hybrid DFT (HSE06) predicts that Ba4C2N4Br2ICl (space group P1) has an average distance from Cl to its 4 nearest neighbors of 3.282 Å.